{"formula": "Pb₂CuS₃", "sg": "Immm, #71", "xc": "HSE06", "frequency of the lowest Γ-point optical mode (negative values denote imaginary frequencies) [cm-1]": -38.75}
{"formula": "Hg₂Mg₂Se₃Te", "sg": "P-4m2, #115", "xc": "WC", "orientationally averaged effective hole mass (harmonic average) [m_e]": 0.163}